## Ca2PN3 in Cmce, #64
r2SCAN+rVV10 results
density: 3.41 g/cm³
energy above competing phases: -238 meV/atom
cohesive energy: 5.12 eV/atom

## Rb2PtTe2 in Immm
r2SCAN meta-GGA results
volume: 35.4 Å³ per atom